{"formula": "orthorhombic TiTe", "sg": "Pnma", "xc": "r²SCAN", "N(E) within ~0.2 eV of EF [states/eV per atom]": 0.654}
{"formula": "orthorhombic CuNiLaCa", "sg": "Amm2", "case": "(010) surface plane, 7.9 Å film", "xc": "HSE", "remark": "doubtful: it includes the strain energy of another functional's geometry", "E_surf [J m⁻²]": 0.87}
{"formula": "orthorhombic Ga6InAs3Sb4", "sg": "Imm2", "case": "neutral As vacancy defect (Vac_As) (site 1 of 3), 28-atom cell", "xc": "HSE", "calculated E_LUMO − E_HOMO [eV]": 0.000}
{"formula": "orthorhombic Ag2SiSe3", "sg": "Cmc21", "case": "(100) surface plane, 6.0 Å film", "xc": "HISS", "calculated minimum direct band gap [eV]": 3.026}
{"formula": "Ge3Si", "sg": "Cm", "case": "neutral Ge vacancy (site 2 of 12), 64-atom cell", "xc": "SCAN", "calculated E_LUMO − E_HOMO [eV]": 0.000}
{"formula": "RbKAuBi", "sg": "Ama2", "case": "Sn substituting for Bi, 1 in 8", "xc": "mBEEF", "remark": "doubtful: it includes the strain energy of another functional's geometry", "substitution energy E_sub [eV]": 0.82}
{"formula": "tetragonal ZrCd2O4", "sg": "P4322", "xc": "r²SCAN", "remark": "doubtful", "hole effective mass (harmonic mean over directions) [m_0]": 1.666}
{"formula": "tetragonal WNb2Si2", "sg": "P4/mbm", "case": "(100) surface plane, 13.1 Å film", "xc": "GGA-PBEsol", "work function [eV]": 4.47}
{"formula": "CaTaIr", "sg": "P4/nmm", "case": "(100) surface, 6.7 Å film", "xc": "BEEF-vdW", "calculated electronic band gap [eV]": 0.00}
{"formula": "trigonal AlBaLiF6", "sg": "P312", "case": "neutral F vacancy defect (Vac_F), 27-atom cell", "xc": "BLYP+D3", "total magnetic moment per cell [Bohr magnetons]": 1, "largest local spin magnetic moment μ_spin [Bohr magnetons]": 0.439}
{"formula": "monoclinic SnMgPbSe3", "sg": "C2", "xc": "r2SCANh", "calculated electronic band gap [eV]": 0.93}
{"formula": "hexagonal PdHfSi", "sg": "P-62m", "case": "(10-10) surface plane, 13.2 Å film", "xc": "HISS", "calculated electronic band gap [eV]": 0.00}